Relaxed structures from a DFT study of these cases:
- bulk polar (Pca21) ZrO2; stress-free
- bulk rock-salt TiC; stress-free
- a shorted capacitor of polar (Pca21) ZrO2 (001) between Ti-ended TiC(111) electrodes; 8 cation planes thick, rock-salt TiC strained to fit the film, abrupt single-domain model

They can include metastable forms, forms that only their symmetry keeps from distorting, and reference structures, such as a clean host or a free molecule. Many lattices were held, and may come from another functional. Learned potentials proposed many of the starting structures, and made any amorphous part.

A periodic stack of film and electrode (30 C, 96 O, 40 Ti and 48 Zr atoms), relaxed in r2SCAN+rVV10 with its third lattice vector free:
214
Lattice="5.2694 0 0 0 15.1772 0 -2.0576 1.4675 30.38" pbc="T T T"
Zr 5.096 5.069 0.088
Zr 2.468 12.654 0.078
O 3.395 6.028 0.742
O 0.767 11.689 0.739
O 3.439 0.937 0.766
O 0.801 1.6 0.767
O 0.764 6.664 0.809
O 3.404 11.061 0.809
O 4.011 3.578 1.101
O 1.383 4.016 1.147
O 4.012 8.641 1.124
O 1.379 9.08 1.123
O 4.021 13.703 1.149
O 1.38 14.139 1.096
Zr 0.115 2.615 2.487
Zr 2.733 5.009 2.474
Zr 0.113 7.69 2.494
Zr 2.749 10.027 2.492
Zr 0.101 12.707 2.47
Zr 2.751 15.098 2.486
O 4.509 0.939 3.236
O 1.875 1.599 3.234
O 4.521 5.985 3.212
O 1.886 11.728 3.217
O 1.877 6.665 3.259
O 4.513 11.053 3.262
O 3.788 3.622 3.709
O 1.157 3.978 3.728
O 3.8 8.665 3.735
O 1.167 9.052 3.735
O 3.793 13.737 3.729
O 1.154 14.093 3.708
Zr 2.434 2.618 5.024
Zr -0.206 4.985 5.022
Zr 2.427 7.674 5.043
Zr -0.207 10.04 5.043
Zr 2.432 12.73 5.021
Zr -0.199 15.099 5.024
O 3.304 0.923 5.747
O 3.298 5.976 5.746
O 0.67 1.614 5.751
O 0.655 6.677 5.753
O 3.296 11.042 5.759
O 0.67 11.733 5.758
O 4.014 3.605 6.281
O 1.376 3.99 6.281
O 4.006 8.665 6.289
O 1.37 9.05 6.289
O 4.015 13.727 6.283
O 1.383 14.108 6.279
Zr 0.129 2.62 7.571
Zr 2.757 4.974 7.567
Zr 0.115 7.673 7.579
Zr 2.748 10.035 7.574
Zr 0.125 12.745 7.566
Zr 2.76 15.108 7.566
O 4.534 0.916 8.281
O 1.902 1.629 8.279
O 4.519 5.972 8.285
O 1.899 6.682 8.266
O 4.519 11.051 8.287
O 1.88 11.733 8.307
O 3.821 3.603 8.84
O 1.184 3.995 8.834
O 3.809 8.671 8.819
O 1.176 9.05 8.825
O 3.817 13.731 8.836
O 1.183 14.112 8.836
Zr 2.43 2.642 10.122
Zr -0.221 4.972 10.125
Zr 2.44 7.653 10.108
Zr -0.192 10.052 10.093
Zr 2.439 12.745 10.114
Zr -0.201 15.092 10.111
O 3.309 0.93 10.835
O 0.676 1.612 10.805
O 0.638 6.695 10.769
O 3.314 11.065 10.842
O 3.309 5.991 10.866
O 0.689 11.724 10.876
O 4.009 8.692 11.326
O 3.984 3.613 11.404
O 1.351 3.994 11.381
O 1.374 9.053 11.364
O 4.023 13.725 11.393
O 1.386 14.104 11.394
Zr 0.128 2.599 12.632
Zr 0.114 7.694 12.598
Zr 2.77 10.028 12.63
Zr 0.159 12.75 12.677
Zr 2.791 15.101 12.656
Zr 2.739 4.941 12.754
O 1.851 6.714 13.232
O -0.71 0.859 13.375
O 1.896 1.605 13.403
O -0.745 11.041 13.395
O -0.808 6.05 13.483
O 1.873 11.684 13.497
O 3.875 8.657 13.828
O 3.886 3.454 13.932
O 1.11 3.983 13.893
O 1.253 9.022 13.921
O 1.28 14.145 13.947
O 3.875 13.671 13.955
Zr 2.477 7.518 15.058
Zr -0.143 10.027 15.129
Zr 2.345 2.752 15.175
Zr -0.502 4.96 15.223
Zr 2.387 12.774 15.243
Zr -0.224 15.041 15.189
O 0.918 6.378 16.022
O 3.706 1.246 16.067
O 1.079 1.289 16.141
O 3.821 8.883 16.233
O 1.199 11.291 16.243
O 3.783 11.4 16.166
O 0.925 3.777 16.417
O 3.667 6.405 16.521
O 1.237 8.779 16.461
O 3.763 13.919 16.484
O 1.136 13.957 16.531
O 3.632 3.727 16.644
Zr 2.18 5.176 17.3
Zr -0.16 12.53 17.421
Zr -0.228 2.298 17.497
Zr -0.191 7.752 17.541
Zr 2.549 10.108 17.487
Zr 2.497 15.269 17.562
O 3.36 1.869 18.753
O 0.798 6.345 18.759
O 3.348 8.058 18.802
O 0.738 15.824 18.752
O 0.612 3.486 18.972
O 3.222 4.987 19.038
Ti 1.578 7.988 20.144
Ti -1.159 9.504 20.135
Ti 1.46 11.087 20.148
Ti 1.488 1.964 20.212
Ti -1.152 3.51 20.24
Ti -1.165 6.496 20.217
Ti -1.204 12.571 20.163
Ti 1.423 14.154 20.17
Ti -1.125 15.64 20.154
Ti 1.475 4.97 20.257
C -0.235 8.022 21.241
C 2.371 9.55 21.232
C -0.286 11.063 21.209
C 2.322 12.595 21.209
C -0.298 14.099 21.235
C -0.263 1.963 21.293
C 2.371 3.474 21.333
C -0.281 4.989 21.328
C 2.379 6.514 21.309
C 2.365 15.625 21.272
Ti 3.243 1.956 22.616
Ti 0.61 3.472 22.641
Ti 3.245 4.994 22.63
Ti 0.617 6.522 22.603
Ti 3.255 8.039 22.596
Ti 0.616 9.542 22.568
Ti 3.233 11.059 22.578
Ti 0.588 12.586 22.571
Ti 3.232 14.115 22.573
Ti 0.604 15.625 22.608
C 1.483 1.96 23.829
C -1.15 3.472 23.841
C 1.484 4.994 23.83
C -1.143 6.523 23.819
C 1.494 8.043 23.798
C -1.145 9.558 23.783
C 1.483 11.067 23.775
C -1.157 12.58 23.773
C 1.479 14.101 23.788
C -1.15 15.62 23.805
Ti -0.273 1.952 25.043
Ti -0.271 5.002 25.014
Ti 2.369 6.526 25.007
Ti -0.268 8.046 24.989
Ti 2.37 9.556 25.013
Ti -0.264 11.072 25.007
Ti 2.362 12.582 24.974
Ti -0.273 14.099 24.989
Ti 2.359 15.614 25.002
Ti 2.368 3.479 25.051
C 0.625 6.527 26.303
C 3.247 8.06 26.337
C 0.606 9.565 26.347
C 3.24 11.065 26.343
C 0.607 12.568 26.326
C 3.253 14.1 26.287
C 0.599 15.633 26.347
C 3.23 1.962 26.381
C 0.597 3.478 26.391
C 3.235 4.985 26.36
Ti 1.442 5.045 27.43
Ti -1.137 6.535 27.408
Ti 1.439 8.006 27.413
Ti -1.091 9.511 27.442
Ti 1.547 11.122 27.437
Ti -1.196 12.624 27.403
Ti 1.494 14.09 27.398
Ti -1.192 15.576 27.421
Ti 1.528 1.905 27.459
Ti -1.105 3.531 27.466
O 2.373 6.528 28.619
O -0.268 14.1 28.613
O -0.33 5.059 28.726
O -0.259 8.032 28.668
O 2.381 12.604 28.66
O 2.289 15.564 28.734
Zr 3.022 1.486 30.34
Zr 0.378 9.159 30.314
Zr 3.013 11.495 30.315
Zr 0.387 3.984 30.35
